Simulation summary

| Crystal | Symmetry | Method | Result | observed |
|---|---|---|---|---|
| B₁₆PoSe₁₅ | Cm, no. 8 | r2SCAN+D4 | density 4.83 g/cc; decomposition energy (negative if stable) 53 meV/atom | - |
| C₃N₆Sc₂ | R3̄c, no. 167 | r²SCAN | density 2.35 g/cc; decomposition energy (negative if stable) -66 meV/atom; cohesive energy of the solid 6.29 eV per atom | - |
| Cu₂S₂SiTe₂Zn | C2, no. 5 | r²SCAN | density 5.12 g/cc; decomposition energy (negative if stable) 54 meV/atom; cohesive energy of the solid 3.46 eV per atom | - |
| Bi₄Se₂Te | R3̄m, no. 166 | r2SCAN+D4 | density 8.25 g/cc; decomposition energy (negative if stable) 26 meV/atom; density of states at the Fermi level 0.02 per eV per atom | - |
| CdCu₂PbS₃Se | Cm, no. 8 | r²SCAN | density 5.65 g/cc; decomposition energy (negative if stable) 104 meV/atom; cohesive energy of the solid 3.29 eV per atom; density of states at the Fermi level 0.19 per eV per atom | - |
| SrPd2Zn4 | P42/mnm | r²SCAN | density 7.57 g/cc; decomposition energy (negative if stable) 6 meV/atom; cohesive energy of the solid 2.77 eV per atom; density of states at the Fermi level 0.30 per eV per atom | - |
| GeMnY | Pnma, no. 62 | r²SCAN | density 5.98 g/cc; decomposition energy (negative if stable) 11 meV/atom; cohesive energy of the solid 4.45 eV per atom; density of states at the Fermi level 0.50 per eV per atom | - |
| Zn2SnGeN4 | Pmn21 | r²SCAN | density 6.36 g/cc; decomposition energy (negative if stable) 11 meV/atom; cohesive energy of the solid 3.86 eV per atom | - |
| PuGa3 | P63/mmc | r²SCAN | density 9.65 g/cc; decomposition energy (negative if stable) -11 meV/atom; cohesive energy of the solid 3.41 eV per atom; density of states at the Fermi level 0.67 per eV per atom | density = 9.48 g/cm³ (Ni3Sn type, X-ray) |
| GaNaSe₄Zn₂ | I4̄2m, no. 121 | r2SCAN+rVV10 | density 4.61 g/cc; decomposition energy (negative if stable) 52 meV/atom; cohesive energy of the solid 3.15 eV per atom | - |
| TiTaC | P3m1 | r²SCAN | density 9.93 g/cc; decomposition energy (negative if stable) 51 meV/atom; cohesive energy of the solid 7.44 eV per atom; density of states at the Fermi level 0.65 per eV per atom | - |
| BaBAsO5 | P3121 | r²SCAN | density 4.57 g/cc; decomposition energy (negative if stable) -17 meV/atom; cohesive energy of the solid 5.52 eV per atom | - |
| As₄CdO₁₂Pd | P3̄1m, no. 162 | r²SCAN | density 6.05 g/cc; decomposition energy (negative if stable) 2 meV/atom; cohesive energy of the solid 4.07 eV per atom | - |
| BaO₂Pd | Cmcm, no. 63 | r²SCAN | density 6.02 g/cc; decomposition energy (negative if stable) 21 meV/atom; cohesive energy of the solid 4.76 eV per atom | - |
| CuGeSbTe | R3m, no. 160 | r2SCAN+rVV10 | density 5.98 g/cc; decomposition energy (negative if stable) 41 meV/atom; cohesive energy of the solid 3.39 eV per atom; density of states at the Fermi level 0.17 per eV per atom | - |
| Pt₃SiY₄ | P2₁/m, no. 11 | r²SCAN | density 9.02 g/cc; decomposition energy (negative if stable) 22 meV/atom; cohesive energy of the solid 5.99 eV per atom; density of states at the Fermi level 0.62 per eV per atom | - |
| Mg₃S₄Zn | P4̄3m, no. 215 | r2SCAN+rVV10 | density 2.55 g/cc; decomposition energy (negative if stable) 54 meV/atom; cohesive energy of the solid 3.89 eV per atom | - |
| Cu₁₆La₁₅LuO₄₈ | R3, no. 146 | r2SCAN+U | density 7.30 g/cc; decomposition energy (negative if stable) 28 meV/atom | - |
| chalcopyrite BCuS₂ | - | r2SCAN+rVV10 | density 4.13 g/cc; decomposition energy (negative if stable) -23 meV/atom; cohesive energy of the solid 4.60 eV per atom | - |
| AsBe₂Ge₂P₃ | C2, no. 5 | r2SCAN+rVV10 | density 3.84 g/cc; decomposition energy (negative if stable) 3 meV/atom; cohesive energy of the solid 4.02 eV per atom | - |
| Hf₃N₈Y₅ | R3̄m, no. 166 | r²SCAN | density 8.54 g/cc; decomposition energy (negative if stable) 7 meV/atom; cohesive energy of the solid 6.85 eV per atom; density of states at the Fermi level 0.20 per eV per atom | - |
| C₂TaTi | R3̄m, no. 166 | r²SCAN | density 9.86 g/cc; decomposition energy (negative if stable) 10 meV/atom; cohesive energy of the solid 7.86 eV per atom; density of states at the Fermi level 0.28 per eV per atom | - |
| HfO₄V | P2/c, no. 13 | r²SCAN | density 7.92 g/cc; decomposition energy (negative if stable) 25 meV/atom; cohesive energy of the solid 6.93 eV per atom | - |
| Hf₅NiPb₃ | P6₃/mcm, no. 193 | r2SCAN+rVV10 | density 13.93 g/cc; decomposition energy (negative if stable) 7 meV/atom; cohesive energy of the solid 5.53 eV per atom; density of states at the Fermi level 0.79 per eV per atom | - |
| Mg3BiSb | P3m1 | r2SCAN+rVV10 | density 5.02 g/cc; decomposition energy (negative if stable) 6 meV/atom; cohesive energy of the solid 2.55 eV per atom | - |
| NdTe₃ | Cmcm, no. 63 | rev-vdW-DF2 | density 7.00 g/cc; decomposition energy (negative if stable) -18 meV/atom; density of states at the Fermi level 0.23 per eV per atom | - |
| Zr5GaSn3 | P63/mcm | PBEsol | density 7.82 g/cc; decomposition energy (negative if stable) -66 meV/atom; density of states at the Fermi level 0.66 per eV per atom | - |
| Ba₂O₇V₂ | P1̄, no. 2 | r2SCAN+U | density 4.50 g/cc; decomposition energy (negative if stable) -19 meV/atom | - |
| MgGeAs2 | I-42d | PBEsol | density 4.17 g/cc; decomposition energy (negative if stable) 35 meV/atom | - |
| Ge₂Rh₅Si | Pbam, no. 55 | r²SCAN | density 10.32 g/cc; decomposition energy (negative if stable) 19 meV/atom; cohesive energy of the solid 5.52 eV per atom; density of states at the Fermi level 0.58 per eV per atom | - |
| Al₂₄LiTi₇ | P4/mmm, no. 123 | r²SCAN | density 3.27 g/cc; decomposition energy (negative if stable) 19 meV/atom; cohesive energy of the solid 4.15 eV per atom; density of states at the Fermi level 0.32 per eV per atom | - |
| Cu₂HgSe₂SiTe₂ | C2, no. 5 | r2SCAN+rVV10 | density 6.44 g/cc; decomposition energy (negative if stable) 31 meV/atom; cohesive energy of the solid 3.25 eV per atom | - |